Task: estimate the r2SCAN-D4//ωB97X-D3(BJ) result for Ru(PF$_3$)$_5$ → Ru(PF$_3$)$_4$ + PF$_3$ (gas phase) (remark: not checked against measurements).
Answer: bond dissociation energy at 0 K 1.91 eV